Q: What does HISS give for F_O in low-density a-InGaZnO<sub>4</sub> (5.24 g/cm³) (at an O site originally bonded to Zn at 2.00 Å, In at 2.04 Å, In at 2.05 Å) (remark: a learned potential made the glass; not checked against measurements; one site in one model)?
A: The Fermi level, counted upwards from the conduction band minimum, at which the ion takes two electrons and parts into a neutral O vacancy and a distant ion (charge +1) is 0.06 eV.

Task: estimate the PBEsol on HSE06 geometries result for a Tc<sub>Ti</sub> center in rutile TiO<sub>2</sub> (charge -2, spin 3/2, about Cs symmetry, nucleus: Tc with 6 O at 1.97 to 2.06 Å, part of the defect and with the most spin) (remark: not checked against measurements; this charge is never the stable one).
Answer: ⁹⁹Tc quadrupole coupling χ = eQV_zz/h -10.6 MHz

Task: estimate the PBEsol on r2SCAN geometries result for P-for-Ru substitution in amorphous Ru<sub>50</sub>Zr<sub>50</sub> (mean over sites) (remark: not checked against measurements; a learned potential made the glass; sites were chosen for an easy hop of the host's atom).
Answer: binding energy of the solute–V_Ru pair at neighbouring sites (positive = bound) 0.25 eV and ΔE‡ for the hop into a neighboring Ru vacancy 0.92 eV

Q: What does optB88-vdW on rev-vdW-DF2 geometries give for an ordered monolayer of the sulfonic acid C12H26O3S (R-SO3H → RSO3* + ½ H2, R = dodecyl) on pristine (110) face of RuAl (3.19 molecules per nm², 2 per cell) (remark: not checked against measurements; r2SCAN+rVV10's magnetism here may be an artefact)?
A: The ΔE<sub>rxn</sub> per molecule (vs uncoated surface + gas, negative if favourable) is -3.01 eV.

Task: estimate the PBEsol ΔSCF on r2SCAN+rVV10 geometries result for a surface O atom (bonded to 3 Zr, and to Zr of the adsorbate; 1.9 Å below the adsorbate-free surface's top heavy atom) beside the adsorbed product of the step O-H* + (O)2Zr(NMe2)2* → (O)3Zr(NMe2)* + HNMe2 (earlier: Zr(NMe2)4 binds at O-H and loses NMe2 as HNMe2, then the grafted group loses NMe2 as HNMe2 to another O-H) on hydroxylated monoclinic ZrO<sub>2</sub>(-111) surface (4.5 bridging OH/nm²) (coverage 0.75 per nm²) (remark: its lab check passed, but had no case like this; the product may have lower forms).
Answer: binding energy E<sub>b</sub> of the oxygen 1s level with respect to the vacuum level of the surface without adsorbates (calibrated to one measured line) 534.28 eV and ΔE<sub>B</sub>(O 1s) relative to the substrate line -0.55 eV

Q: What does r2SCAN+rVV10//rev-vdW-DF2 give for H transfer from adsorbed Si<sub>3</sub>H<sub>8</sub> to the Ni/Si-terminated NiSi(010) surface (unit cell with b < a < c) to give SiH<sub>3</sub>SiHSiH<sub>3</sub>* and H* (remark: not checked against measurements; an adsorbate has partly split; the surface itself rearranges)?
A: The reaction energy at infinite separation of the adsorbed species is -1.33 eV.

Task: estimate the DD-r2SCAN result for a N<sub>i</sub> center in ordered Hf<sub>0.5</sub>Zr<sub>0.5</sub>O<sub>2</sub> in Pc (net spin 0 μB at charge +5 and 1 μB at charge +4, in a metastable form at charge +4) (remark: one charge is never the lowest (negative U); an unsure charge correction; a lower structure may be missing; the host also self-traps holes; such values missed their lab check).
Answer: vertical hole photoionization energy of the defect in charge state +5 5.51 eV

Task: estimate the RPBE//r2SCAN+rVV10 result for the reaction O-W(NtBu)2(NMe2)* + NH2 → O-W(NtBu)2(NMeCH2)* + NH3 (hydrogen abstraction by a radical; following O-H* + W(NtBu)2(NMe2)2 → O-W(NtBu)2(NMe2)* + HNMe2; the grafted W is bonded to one O of the surface) on α-cristobalite SiO2(101) with 4.9 single silanols per nm² (1.63 nm² cell) (remark: not checked against measurements; no other adsorption site was searched).
Answer: reactant E<sub>ad</sub> (negative for exothermic adsorption) 0.07 eV

Q: What does HSE06-D3(BJ)//r2SCAN+rVV10 give for the etch step F2(g) → F (on the site's neighbour Si) + F (on the site's own Si), with the surface's Si-Si parted (the first reaction of F2 near the Si-Si back bond of (*Si)(*SiH)SiF2; once the site has reacted with 1 HF) on H-terminated Si(110) (one H per surface Si atom) (1.25 nm² cell) (remark: its electronic state is in doubt; its k-points omit Γ, so the gap may be too wide; the saddle may be that of another motion)?
A: The theoretical HOMO–LUMO gap of the thin slab at the transition state, including surface states is 1.46 eV.

Task: estimate the LDA on PBEsol geometries result for a random distribution of Br on the Ir sublattice of Ir in Fm-3m (2.9 per 100 lattice sites).
Answer: density of states at the Fermi level 0.90 states/(eV atom)

Q: What does HSE06 on r2SCAN geometries give for an H atom (neighbours Ga at 1.87 Å (which has 4 O), In at 1.95 Å (5 O); nearest O at 2.40 and 2.56 Å) at interstitial H (charge -1; as H on metal; nearest metals Ga at 1.9 Å, In at 1.9 Å, Ga at 3.0 Å, Ga at 3.2 Å and Ga at 3.3 Å) in amorphous In-Ga-Zn oxide (In:Ga:Zn = 2:3:1) (remark: such values missed their lab check, which had only other elements; a learned potential made the glass; usually not the lowest form at this charge; the sign means little, as η is near 1)?
A: The ²H quadrupolar coupling constant (C_Q) is 0.029 MHz and the asymmetry η<sub>Q</sub> of the quadrupole coupling tensor is 0.98.

Q: What does HSE06 hybrid DFT give for a Fe<sub>Ta</sub> center in ferroelectric LiTaO<sub>3</sub>?
A: The minimum Fe–O interatomic distance in charge state +5 is 1.63 Å, the displacement of Fe from the lattice site in charge state +5 is 0.44 Å, the minimum Fe–O interatomic distance in charge state +4 is 1.66 Å, the displacement of Fe from the lattice site in charge state +4 is 0.37 Å, the minimum Fe–O interatomic distance in charge state +3 is 1.69 Å and the displacement of Fe from the lattice site in charge state +3 is 0.43 Å.

Task: estimate the r2SCAN meta-GGA result for an O atom (bonded to 2 Ga and 1 Zn; to 1 Ga and 2 Zn without the defect; 3.42 Å from the defect) at interstitial H (charge +1; as a hydroxyl; nearest metals Ga at 2.3 Å, Ga at 2.6 Å, Ga at 2.7 Å, Ga at 3.1 Å and Ga at 3.3 Å) in a-Ga-Zn-O (cation ratio Ga:Zn = 2:1) (remark: not checked against measurements; a learned potential made the glass; includes a lasting rearrangement of the glass; without the cell's charged background, about 0.2 eV higher per unit of positive charge; with the core hole its sign may differ).
Answer: initial-state O 1s core-level binding energy shift relative to the O average in the defect-free film -0.04 eV and ΔE<sub>B</sub>(O 1s, initial state) with respect to the same site in the defect-free cell 0.84 eV

Q: What does r2SCAN on r2SCAN+rVV10 geometries give for a B atom (in BCl2; bonded to 2 Cl, and to Ge of the surface) of reacted BCl3 (split into BCl2 (on Ge) and Cl (on Si)) on bare Si0.5Ge0.5(100), with buckled dimers (p(2×2)) (coverage 0.82 per nm²) (remark: one random arrangement of the alloy; other products may be lower)?
A: The ground-state Bader charge of B is 1.29 e.

Q: What does r2SCAN meta-GGA give for an O atom (of a hydroxyl; neighbours In at 2.24 Å (which has 5 O), In at 2.25 Å (6 O), In at 2.26 Å (5 O); H at 1.023 Å; 1.02 Å from the defect) at an O vacancy holding two H (charge +2; as one H on metal and a hydroxyl; the missing O was bonded to 2 In and 2 Zn; nearest metals In at 1.9 Å, Zn at 2.1 Å, Zn at 2.2 Å, In at 2.6 Å and Zn at 3.7 Å) in amorphous In-Ga-Zn-O (In:Ga:Zn = 5:1:3) (remark: not checked against measurements; a learned potential made the glass; without the cell's charged background, about 0.2 eV higher per unit of positive charge; with the core hole its sign may differ)?
A: The initial-state O 1s core-level binding energy shift relative to the O average in the defect-free film is 0.66 eV and the ΔE<sub>B</sub>(O 1s, initial state) with respect to the same site in the defect-free cell is 1.19 eV.

Task: estimate the r2SCAN+rVV10 result for the short-circuited TiN(111)/wz-Al<sub>0.67</sub>Sc<sub>0.33</sub>N(0001)/TiN(111) heterostructure with each electrode terminated by its Ti plane (8 cation planes thick, ordered alloy with zigzag chains of the rarer cation, rock-salt TiN strained to fit the film, abrupt single-domain model, with W in place of the metal of the electrode's first plane at its top interface, polarized toward the top interface) (remark: not checked against measurements; the electrode is strained by up to 5.6%; an electrode reconstructed).
Answer: out-of-plane internal field E<sub>int</sub> in the film (positive if parallel to the polarization) 4.4 MV/cm

Task: estimate the HSE06 on r2SCAN geometries result for a Ga atom (bonded to 5 O; 2.66 Å from the defect) at interstitial H (charge -1; as a hydroxyl; nearest metals Zn at 2.4 Å, Zn at 2.5 Å, Ga at 2.6 Å, Ga at 2.7 Å and Zn at 2.7 Å) in a-Ga-Zn-O (cation ratio Ga:Zn = 1:1) (remark: such values missed their lab check; a learned potential made the glass; metals trap two of the electrons; includes a lasting rearrangement of the glass).
Answer: ⁷¹Ga quadrupole coupling C_Q (eQV_zz/h) 12.2 MHz

Q: What does DD-PBE0 on HSE06 geometries give for the (H<sub>i</sub>–Sr<sub>Hf</sub>) defect complex in monoclinic HfO<sub>2</sub> (charge 0, spin 1/2, about C1 symmetry, nucleus: Hf with 7 O at 2.03 to 2.28 Å, 3.91 Å from the atom with the most spin) (remark: this charge is never the stable one; the isotropic part lacks core polarization)?
A: The isotropic hyperfine coupling constant of ¹⁷⁷Hf is 8.38 MHz and the ¹⁷⁷Hf dipolar HFC A<sub>dip</sub> (A∥ = A<sub>iso</sub> + 2A_dip) is 3.45 MHz.

Task: estimate the PBEsol on HSE06 geometries result for interstitial H (charge -1; 1.5 Å into the amorphous SiO2 from the interface; nearest its centre are H at 0.0 Å, Si at 1.5 Å and O at 2.3 Å) in a stack of monoclinic HfO<sub>2</sub>(001) film on an amorphous SiO<sub>2</sub> substrate (remark: atoms' shifts narrowly missed their lab check; one small model of the interface; atoms move off their sites).
Answer: initial-state Si 2p binding energy shift due to the defect, for a single atom 2.6 Å from the defect centre -0.15 eV, initial-state O 1s binding energy shift due to the defect, for a single atom 3.1 Å from the defect centre -0.64 eV, initial-state O 1s binding energy shift due to the defect, for a single atom 3.2 Å from the defect centre -0.21 eV, initial-state Hf 4f binding energy shift due to the defect, for a single atom 3.3 Å from the defect centre -0.23 eV, initial-state O 1s binding energy shift due to the defect, for a single atom 3.6 Å from the defect centre -0.17 eV and defect-induced chemical shift of the oxygen 1s binding energy (initial state, one atom, lower-valued of 2 environments at 3.7 Å from the defect centre) -1.07 eV

Q: What does r2SCAN ΔSCF give for an In atom (neighbours O at 2.09, 2.14, 2.19 and 2.30 Å; H at 1.75 Å; nearest metal Zn at 3.22 Å; 1.75 Å from the defect) at an O vacancy holding two H (charge 0; as two H on metals; the missing O was bonded to 3 In; nearest metals In at 2.0 Å, In at 2.3 Å, In at 2.5 Å, Zn at 2.9 Å and In at 3.4 Å) in amorphous In-Zn oxide (In:Zn = 5:1) (remark: not checked against measurements; a learned potential made the glass)?
A: The In 3d core-level binding energy shift relative to the In average in the defect-free film is 0.14 eV.

Q: What does r2SCAN meta-GGA give for antimony-doped GeO<sub>2</sub> in the rutile (P42/mnm) structure (Sb on 6.25% of Ge sites, 2.2×10²¹ Sb atoms per cm³) (periodic array of neutral dopants, at the undoped r2SCAN lattice, no spin-orbit coupling) (remark: not checked against measurements)?
A: The theoretical host E<sub>g</sub> without dopants is 2.453 eV.

Task: estimate the DD-PBE0 result for F on O's site in amorphous In-Ga-Zn oxide (In:Ga:Zn = 1:3:6) (at an O site originally bonded to Ga at 1.79 Å, Zn at 1.90 Å, Zn at 2.00 Å) (remark: a learned potential made the glass; not checked against measurements; one site in one model; may include the glass's own relaxation; a lower form of another sort isn't counted).
Answer: Fermi level, counted upwards from the conduction band minimum, at which the ion takes two electrons and parts into a neutral O vacancy and a distant ion (charge +1) -0.33 eV

Task: estimate the HSE06-D3//r2SCAN+rVV10 result for PH<sub>3</sub> on the SrO-terminated, hydroxylated tetragonal SrTiO<sub>3</sub>(001) surface (3.3 nm⁻² OH bridging two Sr atoms, 3.3 nm⁻² lattice OH) (coverage 0.83 per nm², intact) (remark: not checked against measurements; the real surface's reconstruction is left out; the surface is metastable, as it has a lower form).
Answer: binding energy to the surface (negative if bound) -0.51 eV

Q: What does r2SCAN+rVV10 give for a shorted capacitor of wurtzite ZnO (0001) between Ag(111) electrodes (8 cation planes thick, fcc Ag strained to fit the film, abrupt single-domain model, at the interface that the polarization points away from) (remark: not checked against measurements)?
A: The distance along the interface normal from the film's last cations to the 1st electrode layer is 2.78 Å, the vertical buckling in the electrode's terminating layer at the interface is 0.08 Å, the net Bader charge on the half of the electrode adjacent to the interface is 2.94 e/nm², the average atoms-in-molecules (AIM) charge q(O) of the film's outermost oxygen is -1.21 e and the maximum height of the film's O atoms above its outermost cation plane is 0.65 Å.